{"formula": "MgCuAgSiTe4", "sg": "I-4", "xc": "r2SCAN+rVV10", "ΔHf [eV atom⁻¹]": -0.3}
{"formula": "Sb20S3F54", "sg": "P1", "xc": "r2SCAN+rVV10", "volumetric mass density [g/cm³]": 4.68, "decomposition energy (negative if stable) [meV per atom]": 22, "E_coh per atom [eV atom⁻¹]": 3.78}